Computed values

Formula  Space group  System  Functional  Calculated smallest valence-to-conduction band separation at the same k-point [eV]  lab value
barium zinc oxysulfide (BaZnOS)  Cmcm, No. 63  -  AM05  2.43  -
tetrahydroxydiboron (H4B2O4)  P21/c, No. 14  -  PBE+D3  4.65  -
orthorhombic lanthanum rhodate  -  -  DFT (PBEsol)  0.57  band gap 1.35 eV
InI  Cmcm  on the r2SCAN+rVV10 structure  QSGW with the vertex  2.17  -